We ran DFT-r2SCAN on a (1 1 0)-oriented MnMg2SrN4 surface in Pmn21 (outermost layer Sr, subsurface N) and found that its magnetic moment within the atomic spheres of the uppermost Mn atoms is 0.83 μB.